[SOGGA] (11-20) Ca4 Cl1 I1 N2 surface [R-3m], 9.2 Å film: ionization potential = 3.33 eV